Simulation summary

With HSE06 + SOC, we obtain for the interface of GaP with AlP, (110) orientation, at the in-plane lattice constant of GaP an electron barrier from the first layer into the second of -0.609 eV, a hole barrier from the first layer into the second of 0.584 eV, a calculated first layer's gap of 2.22 eV and a calculated second layer's gap of 2.19 eV. In experiments on the interface of AlP with GaP (zincblende), the valence band offset is 0.55 eV (GaP's edge is the higher).
With r²SCAN+rVV10 with HSE06 band edges, we obtain for a BaPdS₂(010) (Cmcm)/WSe₂(0001) (P6₃/mmc) junction a valence offset (film less substrate) of 0.484 eV and a conduction offset (film less substrate) of 0.271 eV.